First-principles data

Cs$_2$Au$_2$Zn$_2$TeSe$_3$ [Cm] was studied in PET-MAD-S 1.6 (machine-learned potential), where its Hill shear modulus equals 9.42 GPa, its E$_{Hill}$ equals 24.47 GPa, its maximum zone-centre vibrational frequency of the computational cell equals 217.8 cm-1, its excess enthalpy over a mechanical mixture of Cmme CsAuZnSe$_2$ and Cmme CsAuZnTe$_2$ equals 3.787 meV atom⁻¹, its Poisson's ratio from the Hill-averaged bulk and shear moduli equals 0.299 and its polycrystalline longitudinal elastic wave velocity v$_l$ equals 2.296 km s⁻¹.
trigonal BaSi$_2$ was studied in PBEsol, where its basal-plane ρ$_e$-ph at 300 K equals 22.77 μΩ-cm, its phonon-limited resistivity along the c axis at 300 K equals 41.90 μΩ-cm, its λ$_e$-ph equals 0.423 and its conduction-electron mean free path at 300 K equals 7.771 nm.